First-principles data

formula & theory & remark & result \\
\hline
Sr0.5Ca0.5HfO3/KNbO3 on Sr0.5Ca0.5HfO3(001) & a dielectric-dependent hybrid with spin–orbit coupling & - & VBO (Sr$_{0.5}$Ca$_{0.5}$HfO$_{3}$ − KNbO$_{3}$) -0.617 eV; calculated band gap E$_{g}$ of Sr$_{0.5}$Ca$_{0.5}$HfO$_{3}$ 6.492 eV; calculated band gap E$_{g}$ of KNbO$_{3}$ 2.819 eV \\
ZnAl$_{2}$Se$_{4}$(100) [I$\bar{4}$] on a RbBr(100) [Fm$\bar{3}$m] substrate & r2SCAN+rVV10 & - & work of separation 0.14 J/m²; shortest interatomic distance across the interface 3.42 Å; potential step due to the interface dipole 0.15 eV \\
Mo(110) [Im$\bar{3}$m] on a SrMg$_{2}$Sb$_{2}$(0001) [P$\bar{3}$m1] substrate & r2SCAN+rVV10 & this method failed a lab check: work of separation & work of separation 1.83 J/m² \\
Pt$_{3}$Ga on top of ZnO(0001) & r2SCAN with HSE06 band edges & this method failed its lab check & Schottky barrier height for electrons 0.37 eV; Schottky barrier height for holes 2.13 eV \\
YCu5 on Ge(110) & r2SCAN & - & specific interfacial energy 0.33 J/m² \\
ScSi on top of Si(110), with interfacial Ba & r2SCAN with HSE06 band edges & this method failed its lab check & Schottky barrier height for electrons 0.45 eV; Schottky barrier height for holes 0.67 eV \\
Pm-3n W(100) on F-43m AlP(110) & r2SCAN+rVV10 & - & shortest interatomic distance across the interface 2.42 Å; potential step due to the interface dipole 0.45 eV \\
Pt(001) on LiTaO3(10−10) (lithium niobate structure) & r2SCAN+rVV10 with HSE06 band edges & - & Schottky barrier height for electrons 2.18 eV \\